platinum(IV) sulfide (Pnnm, orthorhombic), (001) slab, 3.7 Å slab by DFT-PBEsol => surface energy per unit area 0.11 J/m2
Ta2VCN2 (Amm2, orthorhombic), (010) slab, 18.1 Å slab by DFT-PBE => surface energy per unit area 3.26 J/m2
GaAlNAs (P3m1), (11-20) surface, 9.0 Å film by PBE+D3(BJ) (remark: doubtful: it includes the strain energy of another functional's geometry) => surface energy per unit area 0.40 J/m2
TiMoSi2 (Pmn2_1, orthorhombic), (100) slab, 3.9 Å slab by DFT-PBEsol => surface energy per unit area 2.21 J/m2
rock-salt HfN (Fm-3m), (110) surface, 6.4 Å film by MACE-MPA-0 (machine-learned potential) => surface energy per unit area 2.41 J/m2
ordered In0.75Ga0.25N (Cm, monoclinic), (010) slab, 3.4 Å slab by SCAN (remark: doubtful: it includes the strain energy of another functional's geometry) => surface energy per unit area 1.26 J/m2
TaGeSi (C2, monoclinic), (001) slab, 6.7 Å slab by PET-OMat-S (machine-learned potential) => surface energy per unit area 1.70 J/m2
delafossite AgInO2 (R-3m), (10-10) surface, 5.8 Å film by SevenNet-l3i5 (machine-learned potential) => surface energy per unit area 0.94 J/m2
orthorhombic indium monosulfide, (001) slab, 5.9 Å slab by DFT-PBEsol => surface energy per unit area 0.66 J/m2
TiTaSi2 (Immm, orthorhombic), (100) slab, 5.4 Å slab by DFT-PBE => surface energy per unit area 2.00 J/m2
ordered Li3Sb0.5As0.5 (R-3m, rhombohedral), (10-10) slab, 6.5 Å slab by SevenNet-0 (machine-learned potential) => surface energy per unit area 0.53 J/m2
zirconium germanate (Cmmm, orthorhombic), (010) slab, 13.5 Å slab by DFT-r2SCAN => surface energy per unit area 1.19 J/m2
LiCdSn (P6_3/mmc, hexagonal), (11-20) slab, 7.2 Å slab by DFT-PBEsol => surface energy per unit area 0.55 J/m2
BaThTe4 (C2/m, monoclinic), (110) slab, 5.7 Å slab by DFT-PBEsol => surface energy per unit area 0.52 J/m2
B4 magnesia, (10-10) slab, 5.7 Å slab by DFT (LDA) (remark: doubtful: it includes the strain energy of another functional's geometry) => surface energy per unit area 1.44 J/m2; vs lab value: MgO (phase not stated): surface energy = 1.2 J/m² (single crystal, effective cleavage initiation energy, approximate mean, precracked and tested at 77 K, double-cantilever beam cleavage)
ordered PdGe0.5Si0.5 (Pmc2_1, orthorhombic), (010) slab, 18.8 Å slab by DFT (LDA) (remark: doubtful: it includes the strain energy of another functional's geometry) => surface energy per unit area 1.97 J/m2